Computed values

NaRbTe (P-62m) | MACE-MPA-0 (machine-learned potential) (remark: without LO-TO splitting) | maximum zone-center phonon frequency (no LO-TO splitting): 116 cm^-1
PbCdTe$_{2}$ (Pmc2$_{1}$) | PET-OMat-S (machine-learned potential) | formation energy: -0.4 eV/atom
CsRbGeBr$_{4}$ (I4mm), -2% equibiaxial strain in (110) | DFT-PBEsol (remark: without LO-TO splitting) | maximum zone-center phonon frequency (no LO-TO splitting): 138 cm^-1
CMo$_{2}$ (P-3m1), +1.5% (10-10) biaxial strain, out-of-plane dimension fixed | DFT-HSE06 | mean density of states in a window of roughly ±0.2 eV centred on E$_{F}$: 0.401 states/eV per atom | mean Fermi velocity ⟨v$_{F}$⟩: 7.416 10⁵ m/s | strain energy: 12.39 meV atom⁻¹ | mean in-plane stress σ$_{∥}$ (positive = tensile): 10.32 GPa
MgCuZnCdSe$_{4}$ (I-4), under 4 GPa pressure | GAM | atomic volume: 25 Å^3/atom
Ni3In2Se2 (R-3m), at 4 GPa | DFT-PBEsol | atomic volume: 16 Å^3/atom
Al$_{3}$AsSb$_{2}$ (P3m1), -1.6% equibiaxial strain in (0001) | DFT-PBEsol | min. optical phonon freq. at Γ (imag. as negative): 43.50 cm^-1 | κ$_{l}$,avg (300 K): 26.52 W/m·K | phonon thermal conductivity κ$_{ph}$ in the plane normal to c at 300 K: 27.73 W/m·K | κ$_{L}$,c(300 K): 24.11 W/m·K | mean κ$_{lat}$ of the monoisotopic crystal at T = 300 K: 26.91 W/m·K
SiS (Cmc21), +3% biaxial strain in the (010) plane | r²SCAN+D3(BJ) | min. optical phonon freq. at Γ (imag. as negative): 23.89 cm^-1
Zr$_{3}$SeTe$_{5}$ (P3m1), -0.8% equibiaxial strain in (0001) | r²SCAN+D3(BJ) | calculated VBM–CBM gap: 0.0 eV
Sc$_{2}$SnSi$_{3}$O$_{11}$ (P1) | r²SCAN+D3(BJ) | min. optical phonon freq. at Γ (imag. as negative): 65.63 cm^-1
ordered Hf$_{0.5}$Ti$_{0.5}$Ge$_{2}$ (Amm2), +2.4% (001) biaxial strain, out-of-plane dimension fixed | DFT-PBEsol | mean density of states in a window of roughly ±0.2 eV centred on E$_{F}$: 0.351 states/eV per atom | strain energy: 17.26 meV atom⁻¹ | mean in-plane stress σ$_{∥}$ (positive = tensile): 6.529 GPa
FeNi$_{2}$Te$_{4}$ (C2/m), +1% equibiaxial strain in (001) | DFT-r2SCAN | atomic volume: 20 Å^3/atom
LaIr (R-3m) | SCAN | calculated VBM–CBM gap: 0.0 eV
CdMnCr$_{4}$Se$_{8}$ (F-43m) | DFT-r2SCAN | highest spin magnetic moment among all atomic sites: 4.397 μB
ordered Mg$_{0.25}$Zn$_{0.75}$S (Pm) | vdW-DF3-opt1 | atomic volume: 20 Å^3/atom
In2GaAl2As5 (I-4m2) | DFT-PBEsol | effective mass of electrons: 0.04 m_0